First-principles data

1. transition state of the gas-phase abstraction Mo(PhEt)2 + CH3 → Mo(cyclo[C(CHCH3)CHCHCHCHCH])(PhEt) + CH4, doublet path; PhEt: ethylbenzene: ωB97X-D3(BJ) absolute frequency of the imaginary mode 1759 1/cm, Hirshfeld charge of the first reactant fragment 0.02 e, net unpaired spin population on the atoms from the first reactant 0.48